Simulation summary

## monoclinic HfO2 (P21/c, #14), substitutional iridium impurity at the hafnium site, using elemental reference phases for the atomic chemical potentials
HSE06 hybrid DFT results
remark: an unsure finite-size correction; a hybrid suits this metal reservoir poorly; not checked against measurements
E_form at the VBM (q = -5): 32.52 eV

## GaAlSb2 (P-4m2), Mg on Ga's site, an ordered alloy, in the growth that favours it most, with chemical potentials relative to the elements of -0.82 eV for Mg and -0.41 eV for Ga
r2SCAN+rVV10 with HSE06 band edges + a hydrogenic model with r2SCAN's band mass results
remark: not checked against measurements
E_form at the VBM (q = 0): 0.91 eV

## cubic Sc2O3 (Ia-3), interstitial Ar, in the growth that favours it most, with chemical potentials relative to the elements of 0 eV for Ar
r2SCAN with HSE06 band edges results
remark: a lower state may be missing; not checked against measurements
E_form at the VBM (q = +1): 4.62 eV
E_form at the VBM (q = 0): 5.69 eV
E_form at the VBM (q = -1): 10.71 eV
formation energy for E_F in the middle of the band gap: 5.69 eV

## rhombohedral Bi2Se3 (R-3m, #166), substitutional vanadium impurity at the bismuth site, under the most favourable growth conditions for the dopant, Δμ_V = -1.99 eV and Δμ_Bi = -0.54 eV relative to the elemental phases
r2SCAN+rVV10 with HSE06 band edges results
remark: not checked against measurements
E_form at the VBM (q = +1): 0.62 eV
E_form at the VBM (q = 0): 0.72 eV
E_form at the VBM (q = -1): 1.34 eV
formation energy for E_F in the middle of the band gap: 0.72 eV

## wurtzite BeO (P63mc, #186), gold at an interstitial site, optimal growth conditions for doping, Au at 0 eV on a chemical-potential scale where the pure element is 0
r2SCAN with HSE06 band edges results
remark: a lower state may be missing; an unsure finite-size correction; not checked against measurements
E_form at the VBM (q = +4): 4.57 eV
E_form at the VBM (q = +3): 4.76 eV
E_form at the VBM (q = +2): 5.77 eV

## rhombohedral Bi2Te3 (R-3m, #166), substitutional indium impurity at the bismuth site, under the most favourable growth conditions for the dopant, Δμ_In = -0.53 eV and Δμ_Bi = -0.15 eV relative to the elemental phases
r2SCAN+rVV10 with HSE06 band edges results
remark: not checked against measurements
E_form at the VBM (q = 0): 0.20 eV
E_form at the VBM (q = -1): 1.00 eV
E_form at the VBM (q = -2): 1.88 eV
formation energy for E_F in the middle of the band gap: 0.20 eV

## ordered Mg0.25Zn0.75Se (P-43m, #215), substitutional chromium impurity at the zinc site, ordered alloy, under the most favorable growth conditions for the defect, Δμ_Cr = 0 eV and Δμ_Zn = -0.23 eV relative to the elemental phases
r2SCAN with HSE06 band edges results
remark: not checked against measurements
E_form at the VBM (q = +2): -0.20 eV
E_form at the VBM (q = +1): -0.09 eV
E_form at the VBM (q = 0): 0.82 eV
E_form at the VBM (q = -1): 3.03 eV
formation energy for E_F in the middle of the band gap: 0.82 eV

## ferroelectric LiNbO3 (R3c), Ag on Nb's site, in the growth that favours it most, with chemical potentials relative to the elements of 0 eV for Ag and -7.72 eV for Nb
r2SCAN with HSE06 band edges results
remark: not checked against measurements
E_form at the VBM (q = +5): 0.39 eV
E_form at the VBM (q = +4): 0.81 eV
E_form at the VBM (q = +3): 1.79 eV
E_form at the VBM (q = +2): 2.97 eV
E_form at the VBM (q = +1): 4.03 eV
E_form at the VBM (q = 0): 5.08 eV

## ordered Ga0.875Al0.125As (F-43m, #216), substitutional iron impurity at the gallium site, ordered alloy, 24g, 4 As first neighbours averaging 2.46 Å, optimal growth conditions for this defect, elemental-referenced chemical potentials -0.04 eV for Fe and -0.73 eV for Ga
r2SCAN with HSE06 band edges results
remark: the defect may not keep this charge in a larger cell; not checked against measurements
E_form at the VBM (q = +1): 1.47 eV

## cubic La2O3 (Ia-3), interstitial Ti, in the growth that favours it most, with chemical potentials relative to the elements of -0.03 eV for Ti
r2SCAN with HSE06 band edges results
remark: a lower state may be missing; an unsure finite-size correction; not checked against measurements
E_form at the VBM (q = +4): -11.89 eV
formation energy for E_F in the middle of the band gap: -2.04 eV

## ordered Hf0.5Zr0.5O2 (P-1, #2), cobalt at an interstitial site, chemically ordered alloy, elemental reservoirs (Δμ_i = 0 for all species)
HSE06 hybrid DFT results
remark: a lower state may be missing; a hybrid suits this metal reservoir poorly; not checked against measurements
E_form at the VBM (q = -1): 8.28 eV

## InAlP2 (P-4m2), Ir on Al's site, in the growth that favours it most, with chemical potentials relative to the elements of -1.21 eV for Ir and -0.86 eV for Al
r2SCAN with HSE06 band edges results
remark: a lower state may be missing; not checked against measurements
E_form at the VBM (q = +1): 2.02 eV
E_form at the VBM (q = 0): 2.75 eV
formation energy for E_F in the middle of the band gap: 2.75 eV

## ordered Mg0.5Zn0.5Se (P-4m2, #115), substitutional strontium impurity at the zinc site, ordered alloy, under the most favorable growth conditions for the defect, Δμ_Sr = -4.67 eV and Δμ_Zn = -1.59 eV relative to the elemental phases
r2SCAN+rVV10 with HSE06 band edges + a polaron self-interaction correction results
remark: not converged with the cell's size; not checked against measurements
E_form at the VBM (q = +1): 1.26 eV

## CaF2 (Fm-3m, #225), substitutional niobium impurity at the calcium site, under the most favourable growth conditions for the dopant, Δμ_Nb = 0 eV and Δμ_Ca = -4.25 eV relative to the elemental phases
r2SCAN with HSE06 band edges results
remark: an unsure finite-size correction; not checked against measurements
E_form at the VBM (q = +3): -13.28 eV

## zinc-blende BP (F-43m), Re on B's site, in the growth that favours it most, with chemical potentials relative to the elements of -0.38 eV for Re and -0.49 eV for B
r2SCAN with HSE06 band edges results
remark: not checked against measurements
E_form at the VBM (q = +1): 3.90 eV
E_form at the VBM (q = 0): 4.04 eV
E_form at the VBM (q = -1): 6.17 eV
E_form at the VBM (q = -2): 8.56 eV
formation energy for E_F in the middle of the band gap: 4.04 eV

## ordered In0.25Al0.75As (P-43m, #215), substitutional palladium impurity at the indium site, ordered alloy, under the most favorable growth conditions for the defect, Δμ_Pd = -0.75 eV and Δμ_In = -0.64 eV relative to the elemental phases
r2SCAN with HSE06 band edges results
remark: not checked against measurements
E_form at the VBM (q = +2): 1.79 eV
E_form at the VBM (q = +1): 1.84 eV
E_form at the VBM (q = 0): 2.25 eV
E_form at the VBM (q = -1): 3.20 eV
E_form at the VBM (q = -2): 4.86 eV
formation energy for E_F in the middle of the band gap: 2.12 eV

## Mg3CdTe4 (P-43m), Rh on Mg's site, an ordered alloy, in the growth that favours it most, with chemical potentials relative to the elements of -0.04 eV for Rh and -1.28 eV for Mg
r2SCAN+rVV10 with HSE06 band edges results
remark: the defect may not keep this charge in a larger cell; an unsure finite-size correction; not checked against measurements
E_form at the VBM (q = +3): 1.62 eV

## ZrSiO4 (I41/amd), B on Si's site, with chemical potentials relative to the elements of 0 eV for B and 0 eV for Si
r2SCAN with HSE06 band edges + a polaron self-interaction correction results
remark: not checked against measurements
E_form at the VBM (q = 0): 4.16 eV

## PbZrO3 (Pbam), B on Zr's site, with the pure elements as reservoirs
HSE06 hybrid DFT results
remark: an unsure finite-size correction; a hybrid suits this metal reservoir poorly; not checked against measurements
E_form at the VBM (q = -5): 20.95 eV

## Dy2O3 (Ia-3), Re on Dy's site, on the 8a site with 6 O neighbours at a mean 2.28 Å, in the growth that favours it most, with chemical potentials relative to the elements of 0 eV for Re and -5.42 eV for Dy
r2SCAN with HSE06 band edges results
remark: the defect may not keep this charge in a larger cell; the guest's 4f shell is frozen; not checked against measurements
E_form at the VBM (q = -2): 13.51 eV

## ordered GeSe0.25S0.75 (P-1, #2), substitutional rhodium impurity at the germanium site, ordered alloy, site 2i, 2 × S + 1 × Se at ⟨d⟩ = 2.48 Å, defect-favouring growth conditions, Δμ(Rh) = -1.61 eV and Δμ(Ge) = 0 eV vs. the elements
r2SCAN+rVV10 with HSE06 band edges results
remark: a lower state may be missing; not checked against measurements
E_form at the VBM (q = +1): 1.62 eV
E_form at the VBM (q = 0): 2.02 eV
E_form at the VBM (q = -1): 2.78 eV
E_form at the VBM (q = -3): 5.05 eV
formation energy for E_F in the middle of the band gap: 1.97 eV

## orthorhombic Sb2Se3 (Pnma), interstitial Mg, in the growth that favours it most, with chemical potentials relative to the elements of -2.46 eV for Mg
r2SCAN+rVV10 with HSE06 band edges results
remark: a lower state may be missing; not checked against measurements
E_form at the VBM (q = +2): -0.46 eV
E_form at the VBM (q = 0): 1.57 eV
formation energy for E_F in the middle of the band gap: 0.95 eV

## ordered Mg0.125Zn0.875Se (F-43m, #216), copper at an interstitial site, ordered alloy, at the chemical-potential limit that minimizes the defect formation energy, μ_Cu = 0 eV referenced to the element
r2SCAN with HSE06 band edges results
remark: a lower state may be missing; not checked against measurements
E_form at the VBM (q = +1): -0.03 eV
E_form at the VBM (q = -1): 5.42 eV
formation energy for E_F in the middle of the band gap: 1.22 eV

## Zn4SeS3 (P-43m), Re on Zn's site, an ordered alloy, with chemical potentials relative to the elements of 0 eV for Re and 0 eV for Zn
r2SCAN with HSE06 band edges results
remark: the defect may not keep this charge in a larger cell; not checked against measurements
E_form at the VBM (q = -2): 10.82 eV
E_form at the VBM (q = -3): 14.52 eV